Simulation summary

Compound  Case  Method  Remark  Result
an extra Ru atom in silicon-rich hydrogenated amorphous silicon nitride (SiN:H) with 13% H  charge +4, mean over cells' lowest sites  DFT-r2SCAN  the glass is a bond-switching model  net spin moment 0 μB
Ir at the Pd site of monolayer PdSe2 in the pentagonal phase (free-standing)  -  DFT-HSE06  the spin is unsure; such sites, shapes and spins missed their lab check  net spin moment (charge +1) 2 μB
H interstitial near the interfaces of HfO2 on SiO2 on Si(110)  2.7 Å into the amorphous SiO2 from interface 3, the second interface of SiO2 with HfO2, bonded to 1 O at charge +1, bonded to 2 Hf at charge -1  DFT-HSE06  one site in one model; its depth differs with its charge  net spin moment (charge state +1) 0.00 μB; length of the H atom's shortest bond, to O (charge state +1) 0.961 Å; intrinsic atomic orbital (IAO) charge of the H atom (charge state +1) 0.40 e
defect complex of an oxygen vacancy and an added fluorine atom near the a-HfO2/a-InGaZnO4 heterointerface  1.9 Å into the a-HfO2 from interface 1  DFT-HSE06  one site in one model  net spin moment (charge state +1) 0.00 μB; length of the F atom's shortest bond, to Hf (charge state +1) 2.138 Å; intrinsic atomic orbital (IAO) charge of the F atom (charge state +1) -0.48 e